formula & symmetry & theory & mean atomic volume [Å^3/atom] \\
\hline
Mn1 Ti2 V2 & I4/mmm & PBEsol & 13.6 \\